{"formula": "Fe3Co2Ni7", "sg": "C2", "case": "(001) surface, 6.0 Å film", "xc": "GGA-PBEsol", "theoretical bandgap energy [eV]": 0.0}
{"formula": "CoFeNi₄Pt₄", "sg": "P4mm, #99", "xc": "HISS", "theoretical bandgap energy [eV]": 0.0}
{"formula": "AuMg₄Pd₂Rh", "sg": "R-3m, #166", "case": "(11-20) face, 4.5 Å film", "xc": "HSE", "theoretical bandgap energy [eV]": 0.0}
{"formula": "Sn2Te2Se", "sg": "R-3m", "case": "sheet, 2 layers", "xc": "v2-sregTM", "theoretical bandgap energy [eV]": 0.0}
{"formula": "AsSiTe₂Ti₂", "sg": "P-4m2, #115", "case": "2D form, 2 layers", "xc": "rVV10", "theoretical bandgap energy [eV]": 0.0}
{"formula": "Hf₃O₂Zr", "sg": "C2/m, #12", "xc": "r2SCAN+rVV10", "theoretical bandgap energy [eV]": 0.0}
{"formula": "Cu₂Pt", "sg": "P-3m1, #164", "case": "(11-20) face, 5.3 Å film", "xc": "HSE", "theoretical bandgap energy [eV]": 0.0}
{"formula": "LaNbSi₃", "sg": "P6₃/mmc, #194", "case": "(11-20) face, 6.2 Å film", "xc": "HSE", "theoretical bandgap energy [eV]": 0.0}
{"formula": "MnPt5", "sg": "Cmmm", "xc": "HSE", "theoretical bandgap energy [eV]": 0.0}
{"formula": "HfInPtRh", "sg": "I-4m2, #119", "case": "(100) face, 8.4 Å film", "xc": "HSEsol+SOC", "theoretical bandgap energy [eV]": 0.0}
{"formula": "La₂Rh₃Zn", "sg": "P6₃/mmc, #194", "case": "(10-10) face, 9.6 Å film", "xc": "r2SCAN+SOC", "theoretical bandgap energy [eV]": 0.0}
{"formula": "Gd2ZrO5", "sg": "Cmcm", "xc": "HSEsol", "theoretical bandgap energy [eV]": 5.2}